We ran r²SCAN on Nb2NiBi (P21/m) and found that its elastic Debye temperature is 232.9 K.

We ran r²SCAN on tetragonal MnPb2 (I4/mcm) (remark: not the ground state; doubtful) and found that its elastic Debye temperature is 158.3 K.

When orthorhombic Ag7Ni2 (Fmmm) is calculated with EAM (force field), the elastic Debye temperature is 257.2 K.

When tetragonal ZrPt2Ni (I4/mmm) is calculated with GGA-PBEsol, the elastic Debye temperature is 341.3 K.